DFT results

Compound	Symmetry	Case	Theory	Result
Al27P26N	F-43m	-	B3LYP	atomic volume 20.5 A^3/atom
1T-HfTe2	-	-	r²SCAN+rVV10	atomic volume 30.9 A^3/atom
CrTaSe5	P2_1/m	(1 0 1) surface plane	r²SCAN+rVV10	E_surf 0.33 J/m2
Ag8In8OTe15	C2	-	HSEsol	total magnetic moment per atom 0.00 Bohr magnetons per atom
titanite-type CaAlTaO5	-	-	r2SCAN meta-GGA	modulus of elasticity in shear 47 GPa; E 126 GPa
Sc2HfN3	P-3m1	-	GGA-PBEsol	total magnetic moment per atom 0.00 Bohr magnetons per atom
Pb2CdTeO6	P21/c	-	HSE06 hybrid DFT	calculated band gap 3.21 eV
YInO3	P63cm	-	r2SCAN meta-GGA	hole polaron level above the VBM 1.29 eV; STH binding energy 0.368 eV
thortveitite (Sc2Si2O7)	C2/m	-	HSE06 hybrid DFT	calculated direct band gap 6.63 eV
TiTaMo	C2/m	(2 0 -1) surface plane	r2SCAN meta-GGA	WF 4.60 eV
LaPtIn	P-62m	(11-21) surface	BEEF-vdW, on RPBE's structures	OOH adsorption energy (BEEF-vdW) 1.93 eV
SrAg2SnS4	I222	-	a fit to the RPA's screening (on r²SCAN's bands)	inverse screening length 1.26 Å⁻¹
hexagonal HfRuP	-	(11-20) surface plane	r2SCAN meta-GGA	E_surf 2.10 J/m2
Ta5Ge3	I4/mcm	(213) surface	r2SCAN meta-GGA	E_surf 2.03 J/m2
Li2GeTe3	Cmc2_1	-	r²SCAN+rVV10	calculated density 4.31 g/cc; formation energy ΔEcp relative to the most competing phases 38 meV/atom; cohesive energy of the solid 3.05 eV/atom
alpha-SrAl2O4	-	He_i defect	r2SCAN meta-GGA	E_bind (single He interstitial) -0.32 eV; relaxation volume Ω_rel of an interstitial helium atom 2.6 Å^3; net spin moment change of the simulation cell after inserting one helium atom 0.00 μ_B
La2AlN3	C2/c	-	r2SCAN meta-GGA	modulus of elasticity in shear 66 GPa; E 170 GPa
PbSnSe2	R-3m	(10-17) surface plane	RPBE	E_surf 0.07 J/m2
Zr5C3N2	R-3m	-	r²SCAN+rVV10	total magnetic moment per atom 0.00 Bohr magnetons per atom
RuHg7As8P8	P1	-	HSE06 hybrid DFT	calculated band gap 0.00 eV
CdAu2SnSeS3	Cm	-	HSE06 hybrid DFT	calculated band gap 1.04 eV
dolomite-type MgSn(BO3)2	-	-	derived from HSE06, and from the study of self-trapping (r²SCAN+rVV10, with the carrier's self-interaction removed), with any spin-orbit correction	calculated Eg (incl. any SOC shift) − STH level depth 4.02 eV
Fe5Co4Ge	C2/m	(1 0 1) surface plane	r2SCAN meta-GGA	WF 4.83 eV
FeGe8As7Te20	Cm	-	r²SCAN+rVV10	modulus of elasticity in shear 23 GPa; E 57 GPa
Ba8CaSn7O16	P1	-	r²SCANh	atomic volume 19.6 A^3/atom
Sr2CaF6	Immm	-	r²SCAN+rVV10	bulk modulus B0 82 GPa
In16SnAs15	I-43m	no spin	r²SCAN+rVV10	calculated density 5.60 g/cc; cohesive energy of the solid 3.18 eV/atom; electronic DOS g(EF) 0.191 per eV per atom
Sc4FeAl3	Im-3m	-	r²SCAN, from the Fermi surface	⟨ωp⟩ 2.88 eV
thortveitite-type Y2Si2O7	-	ion: Cu, by: interstitial, directions: 1	r²SCAN (on a learned potential's structures, which DFT didn't relax again where its forces were small, with any size correction from that potential's own relaxations)	copper interstitial migration energy along the most favorable pathway 0.389 eV
CdV2O6	Pbcn	(1 1 0) surface plane	r²SCAN+rVV10	E_surf 0.90 J/m2
double perovskite Sr2AlTaO6	Fm-3m	-	HSE06 hybrid DFT	calculated direct band gap 5.22 eV; calculated SOC-corrected band gap 5.12 eV
ScGeSe	P4/nmm	Vac_Se^{0} defect	r2SCAN meta-GGA	total magnetic moment change ΔM upon vacancy formation 0.00 μ_B